First-principles data

compound  case  method  remark  Et − Ev (+2/+1), 4H-SiC [eV]  +2/+1 charge-transition level with respect to the 4H-SiC CBM, positive below it [eV]  +2/+1 trap level above the valence band edge of amorphous SiO2 [eV]  (+2/+1) charge transition level below the CBM of amorphous SiO2 [eV]
O vacancy near the interface of SiO2 on the (0001) and (000-1) faces of 4H-SiC  2.6 Å into the amorphous SiO2 from interface 1, the Si face (0001) of 4H-SiC against SiO2, site bonded to 2 Si  HSE06  one site in one model; a metastable level; the carrier is trapped on other atoms nearby; not converged with the cell's size; this method missed its lab check  1.13  2.00  3.42  4.06